First-principles data

Task: estimate the r2SCAN ΔSCF result for an In atom (with a share of the trapped electrons; neighbours O at 2.15, 2.17 and 2.23 Å; nearest metal In at 2.86 Å; 3.82 Å from the defect) at interstitial H (charge -1; as a hydroxyl; nearest metals Ga at 2.5 Å, Ga at 2.6 Å, Ga at 2.8 Å, Ga at 3.0 Å and Ga at 3.2 Å) in amorphous indium gallium oxide with an atomic In:Ga ratio of 1:5 (remark: not checked against measurements; a learned potential made the glass; metals trap two of the electrons, and in HSE06 such forms are almost never as stable as charge +1; includes a lasting rearrangement of the glass; without the cell's charged background, about 0.2 eV higher per unit of positive charge).
Answer: indium 3d core-level binding energy minus its mean value in the film without defects -0.56 eV

Q: What does LAK ΔSCF on r2SCAN geometries give for an In atom (with a share of the trapped electrons; neighbours O at 2.10, 2.10 and 2.19 Å; nearest metal In at 3.02 Å; 1.81 Å from the defect) at an O vacancy (charge 0; the missing O was bonded to 2 In and 2 Zn; nearest metals In at 1.8 Å, In at 1.9 Å, Zn at 2.0 Å, Zn at 2.6 Å and Ga at 3.7 Å) in In-Ga-Zn oxide (amorphous, 5:1:6 metal atomic ratio) (remark: not checked against measurements; a learned potential made the glass)?
A: The indium 3d core-level binding energy minus its mean value in the film without defects is -0.79 eV.

Q: What does LAK ΔSCF on r2SCAN geometries give for an In atom (neighbours O at 2.09, 2.12, 2.13, 2.20 and 2.23 Å; nearest metal Ga at 3.27 Å) in In-Ga-Zn oxide (amorphous, 3:2:1 metal atomic ratio) (quenched, defect-free, sample ID 6) (remark: not checked against measurements; a learned potential made the glass)?
A: The indium 3d core-level binding energy minus its mean value in the film without defects is 0.22 eV.

Q: What does LAK ΔSCF on r2SCAN geometries give for an In atom (neighbours O at 2.08, 2.21, 2.24 and 2.27 Å; H at 1.79 Å; nearest metal In at 3.31 Å; 1.79 Å from the defect) at an O vacancy holding one H (charge +1; as H on metal; the missing O was bonded to 3 In and 1 Zn; nearest metals In at 2.0 Å, Zn at 2.3 Å, In at 2.4 Å, In at 2.5 Å and Zn at 2.8 Å) in amorphous In-Ga-Zn oxide (In:Ga:Zn = 2:1:3) (remark: not checked against measurements; a learned potential made the glass; without the cell's charged background, about 0.2 eV higher per unit of positive charge)?
A: The indium 3d core-level binding energy minus its mean value in the film without defects is 0.39 eV.